First-principles data

NH2/H-terminated AlN(10-10) (one NH2 on each surface Al, one H on each surface N), gain peak (mostly the N-H stretch of hydrogen-bonded NH bonded to three Al) in the infrared difference spectrum (after less before, reacting groups only, field normal to the surface, 20 cm-1 line width) of the step N-H* + Hf(NEtMe)4 → N-Hf(NEtMe)3* + HNEtMe, A_cell = 0.9 nm²
functional: r2SCAN+rVV10
remark: noisy force constants; the product may have lower forms
harmonic vibrational wavenumber ν̃: 3197 cm^-1

bare W(110), reaction Hf(NMe2)4 → C8H23HfN4* + H* (by C-H scission; Hf(NMe2)4 = tetrakis(dimethylamido)hafnium) at a full inhibitor layer of trichloro(propyl)silane (bound by Si(nPr)Cl3 → SiC3H7* + 3 Cl*; 1.3 per nm²), less one molecule per cell,, 1.48 nm² cell, gas at 10 Pa
functional: transition-state theory on r2SCAN+rVV10
remark: not checked against measurements; the inhibitors move aside, over an unknown barrier; with estimated vibrations
log10 of the net turnover frequency in s⁻¹ at 150 °C, neglecting competing reactions: 4.1
log10 of the net turnover frequency in s⁻¹ at 250 °C, neglecting competing reactions: 4.1
log10 of the net turnover frequency in s⁻¹ at 350 °C, neglecting competing reactions: 4.0

dissociative electron ionisation of an isolated PtH molecule into Pt⁺, neutral H and 2 outgoing electrons
functional: PBE0-D3(BJ)//ωB97X-D3(BJ)
remark: not checked against measurements
thermochemical threshold E_th(0 K): 12.37 eV

Al(CH3CH(CH2)CH3)(CH3)(ads) on Al3Ta(110) with outermost Al layer
functional: rev-vdW-DF2
shortest adsorbate-surface Al-Al bond length: 2.61 angstrom
shortest adsorbate-to-substrate Al–Ta bond distance: 2.69 angstrom
shortest adsorbate-to-substrate C–Al bond distance: 2.21 angstrom
longest Al-C bond length in the adsorbate: 2.20 angstrom
C–C bond length in the adsorbate: 1.53 angstrom